Simulation summary

PBEsol on HSE06 geometries run on 4H-silicon carbide, complex of a F dopant on a C site and a vanadium dopant on a Si site, 4H polytype, charge +2, spin 1, on the hexagonal site of C and the quasi-cubic site of Si, about C1 symmetry, nucleus: Si with 4 C at 1.87 to 1.90 Å, 3.14 Å from the atom with the most spin, mean of 2 alike (remark: the isotropic part lacks core polarization) finished: isotropic HFCC of ²⁹Si = -19.3 MHz, anisotropic ²⁹Si hyperfine constant b (A∥ = a + 2b) = -1.27 MHz